DFT results

[r2SCAN] tetragonal Al₂BaGe₂ (001) surface (I4/mmm): E_surf = 0.53 J/m²
[LDA] C40 CrSi₂ (0001) surface (P6₂22), no spin: E_surf = 2.24 J/m²
[r2SCAN] monoclinic ReW₃Ta₆ (113) surface (P2₁/m): E_surf = 3.01 J/m²
[r2SCAN] hexagonal LaHSiO₃ (112̄1) surface (P6̄2c) (remark: perhaps lowered by a distortion): E_surf = 1.19 J/m²
[r2SCAN] trigonal K₂TeO₃ (101̄1) surface (P3̄) (remark: perhaps lowered by a distortion): E_surf = 0.29 J/m²
[r²SCAN+rVV10] half-Heusler SnPdTi (100) surface: E_surf = 1.93 J/m²
[r2SCAN] monoclinic AgSrO₂ (201) surface (C2/m): E_surf = 0.68 J/m²
[r2SCAN] hexagonal ZnNiGd (112̄0) surface (P6̄2m): E_surf = 1.32 J/m²
[r2SCAN] triclinic Zr₁₅CuO₃₂ (011̄) surface (P1) (remark: may be polar): E_surf = 1.37 J/m²
[r²SCAN+rVV10] orthorhombic ZnTi₂N (010) surface (Cmcm): E_surf = 1.99 J/m²
[r²SCAN+rVV10] Cu2HgGeTe2Se2 (C2), (100) surface: E_surf = 0.44 J/m²
[PBEsol] Nb4GaC2 (Cmcm), (131) surface: E_surf = 2.59 J/m²
[r2SCAN] hexagonal Sn₃AlZr₅ (101̄0) surface (P6₃/mcm): E_surf = 1.42 J/m²
[r²SCAN+rVV10] tetragonal IrO₂ (110) surface (P4₂/mnm): E_surf = 2.07 J/m²
[r2SCAN] Hf6Ni16Si7 (Fm-3m), (100) surface, no spin: E_surf = 2.64 J/m²
[r²SCAN+rVV10] monoclinic AuCsTe₂Se (011) surface (C2/c): E_surf = 0.26 J/m²
[r²SCAN+rVV10] Hg2GeTe4 (I-42m), (001) surface: E_surf = 0.33 J/m²
[r2SCAN] Cu2ZnIn2S5 (Cm), (010) surface: E_surf = 0.55 J/m²
[r²SCAN+rVV10] half-Heusler BiPdCe (310) surface: E_surf = 1.19 J/m²
[r²SCAN+rVV10] Sc2RuZn3 (R-3m), (21-31) surface: E_surf = 1.78 J/m²
[r2SCAN] monoclinic TaFeSr₂O₆ (010) surface (P2₁/c): E_surf = 1.31 J/m²
[r²SCAN+rVV10] rhombohedral K₂Si (101̄1) surface (R3̄m): E_surf = 0.27 J/m²
[r²SCAN+D4] rhombohedral BiSe₂ (112̄3) surface (R3̄m) (remark: perhaps lowered by a distortion): E_surf = 0.11 J/m²
[r2SCAN] TiV2O7 (Pa-3), (100) surface: E_surf = 0.39 J/m²
[r2SCAN] V₂CP MAX phase (202̄1) surface (P6₃/mmc): E_surf = 2.02 J/m²
[r2SCAN] cubic Y₃BBr₃ (210) surface (I4₁32) (remark: perhaps lowered by a distortion): E_surf = 0.67 J/m²
[r2SCAN] triclinic Rh₇BiBa₈F₄₀ (010) surface (P1̄) (remark: may be polar): E_surf = 0.64 J/m²
[RPBE] orthorhombic BiSn₂In (001) surface (Pmmn): E_surf = 0.21 J/m²
[RPBE] monoclinic Bi₅Sn₂In₅ (201̄) surface (C2/m): E_surf = 0.17 J/m²
[r2SCAN] Ba2Rh2Pb (Immm), (114) surface: E_surf = 0.55 J/m²
[r2SCAN] cubic ScMg₃O₄ (100) surface (Pm3̄m): E_surf = 0.45 J/m²
[r2SCAN] LiMgBN2 (I-4m2), (100) surface: E_surf = 0.77 J/m²